DFT results

SCAN+rVV10 predicts that P substituting for Sb in famatinite Cu3SbS4 in I-42m (1 in 4) has a D(E) averaged from about 0.4 eV below to about 0.4 eV above EF of 0.204 states/eV per atom.

DFT-PBEsol predicts that the (010) surface of Br₄CsCu₂Li in I222 (12.5-Å-thick slab) has a conduction band minimum below the vacuum level of 2.9 eV.

DFT-PBEsol predicts that Ir2Ni5Pt7Ag2 in I-42m has a V/N of 14 Å3/atom.

DFT-HSE06 predicts that the (110) surface of Ta₃W₅ in P4/mmm (11.3-Å-thick slab) has a theoretical bandgap of 0.0 eV.

rev-vdW-DF2 predicts that P substituting for As (next to 3 Mo and 1 Nb) in MoNbAs3 in C2/m (1 in 18) has a D(E) averaged from about 0.4 eV below to about 0.4 eV above EF of 0.469 states/eV per atom.

SCAN+rVV10 gives Pt₃W in P6₃/mmc a theoretical bandgap of 0.0 eV.

DFT-r2SCAN gives the (010) surface of Ca4PBr5 in C2/m (4.2 Å film) an ionization energy of 4.8 eV.

DFT-PBEsol gives a Fe-for-Ni substitution (FeNi) in In₂NiTe₄ in I4̄ (1 of 5 replaced) a D(E) averaged from about 0.4 eV below to about 0.4 eV above EF of 0.653 states/eV per atom, a spin polarization ratio near the Fermi energy of -1.96 %, a net magnetic moment of the simulation cell (spin only) of 2.49 μ_B and a largest local spin magnetic moment μ_spin of 3.000 μ_B.

PET-OMAD-S (machine-learned potential) predicts that BiKPb in P6₃mc has a B0 of 18 GPa.

B1WC predicts that AgCa₂Se₄Y in P2/m has a V/N of 24 Å3/atom.

DFT-r2SCAN gives Fe₂IrZr₃ in P4/mmm a D(E) averaged from about 0.2 eV below to about 0.2 eV above EF of 0.625 states/eV per atom, a spin polarization ratio near the Fermi energy of -1.79 % and a largest local spin magnetic moment μ_spin of 1.746 μ_B.

r²SCAN+D3(BJ) predicts that a P-for-Se substitution (PSe) (site 1 of 4) in YSeF (yttrium fluoroselenide) in P2₁/m (P doping level: 6.25%) has a theoretical largest gap near EF of 1.498 eV and a theoretical energy separation between the highest filled and lowest empty states of 0.612 eV.

DFT-PBEsol gives the (110) surface of Fe₃Hf₄Mn in P4/mmm (6.6-Å-thick slab) a nearest-neighbor distance averaged over all atoms of 2.611 Å, a separation of the film's two opposite outermost atomic planes of 4.487 Å and a closest atom–atom distance of 2.528 Å.

DFT-r2SCAN predicts that the (100) surface of Pt₅Ta in Cmmm (9.8-Å-thick slab) has a nearest-neighbor distance averaged over all atoms of 2.686 Å, a separation of the film's two opposite outermost atomic planes of 7.803 Å and a closest atom–atom distance of 2.638 Å.

optB88-vdW gives an Ag-for-Pb substitution (AgPb) (site 1 of 2) in NbO₆Pb₂Zr in R3m (1 of 8 replaced) (remark: doubtful: it includes the strain energy of another functional's geometry) a ΔE_sub of 0.3 eV.

DFT-PBEsol predicts that a (001) thin film of Ca₄LaSe₅ (roughly 15 Å in thickness, a {100} face of the cubic parent, outermost calcium substituted with strontium) has a nearest-neighbor distance averaged over all atoms of 2.952 Å, a thickness d from the bottommost to the topmost atom of 12.06 Å and a substituent–host NN distance in the slab of 2.952 Å.

DFT-r2SCAN gives CaCu₂Mg₂ in Cmc2₁ an a-axis length of 4.204 Å, a b of 18.07 Å, a c-axis length of 5.425 Å, a mass density of 3.479 g/cc, a nearest-neighbor distance averaged over all atoms of 2.668 Å and a closest atom–atom distance of 2.555 Å.

DFT-HSE06 gives a neutral O vacancy (site 2 of 4) in CaNbSi2O7 in C2 (33-atom cell, from the pure elements) (remark: doubtful: it includes the strain energy of another functional's geometry) a formation energy E_f of 5.1 eV.

SevenNet-0 (machine-learned potential) gives a neutral Si monovacancy (VSi) (site 1 of 12) in Si₆Sn in Cm (42-atom simulation cell, Sn-rich chemical potentials) (remark: doubtful: a label or description may not fit the structure that was computed) a formation energy E_f of 0.2 eV.

DFT (LDA) predicts that FH₂K₂Rb in I4/mmm has an effective mass of electrons of 0.86 mₑ.

TM predicts that a Ge-for-In substitution (GeIn) in AlCu₂InTe₄ in I4̄ (1 of 5 replaced) has a theoretical energy separation between the highest filled and lowest empty states of 0.000 eV.

DFT-r2SCAN gives a Mg-for-Si substitution (MgSi) in TaSi₂ (tantalum disilicide) in P3₂12 (1 of 18 replaced) a D(E) averaged from about 0.4 eV below to about 0.4 eV above EF of 0.268 states/eV per atom.

r²SCAN+D3(BJ) gives Hf4ZrTiN6 in P3 a D(E) averaged from about 0.4 eV below to about 0.4 eV above EF of 0.265 states/eV per atom.

DFT-r2SCAN gives Ti substituting for Mo (next to 4 Mo, 2 Ta and 2 W) in Ta2W3Mo3 in Pmm2 (1 in 12) a D(E) averaged from about 0.4 eV below to about 0.4 eV above EF of 0.499 states/eV per atom.